monoclinic ordered CuInSe₀.₅S₁.₅ [C2] was studied in DFT (PBEsol), where its formation energy per atom equals -0.49 eV per atom.
Within DFT (PBEsol), U4CoPt3Sn2 [Amm2] is found to have a formation energy per atom of -0.37 eV per atom.
Within optB88-vdW, monoclinic Co2 Lu2 Mg3 Y2 [P2/m] (remark: doubtful: it includes the strain energy of another functional's geometry) is found to have a formation energy per atom of -0.18 eV per atom.
Rb2AsOF5 [I4mm] was studied in DFT (PBEsol), where its formation energy per atom equals -2.38 eV per atom.
monoclinic ordered ZrGe₀.₅Si₀.₅O₄ [P2/m] was studied in r2SCAN meta-GGA, where its formation energy per atom equals -2.86 eV per atom.
hexagonal Al1 Ti2 [P-62m] was studied in r2SCAN+D3(BJ)-ATM, where its formation energy per atom equals -0.28 eV per atom.
Ti6Co7Al16 [Fm-3m] was studied in rMS-RPBEl (remark: doubtful: it includes the strain energy of another functional's geometry), where its formation energy per atom equals -0.50 eV per atom.
Within HSE06 hybrid DFT, orthorhombic Ir1 P1 Te1 [Pmn2₁] (remark: doubtful: it includes the strain energy of another functional's geometry) is found to have a formation energy per atom of -0.66 eV per atom.
Within MACE-MPA-0 (machine-learned potential), CoNiPtCu4 [C2/c] is found to have a formation energy per atom of 0.01 eV per atom.
Within PET-MAD-S 1.6+D3(BJ) (machine-learned potential), 1T-hafnium diselenide is found to have a formation energy per atom of -1.55 eV per atom.
Within r2SCAN meta-GGA, tetragonal Hf3 Pd1 Ru2 [P4/mmm] is found to have a formation energy per atom of -0.76 eV per atom.
Within MACE-MPA-0 (machine-learned potential), Pd2ZnIn [Fm-3m] is found to have a formation energy per atom of -0.52 eV per atom.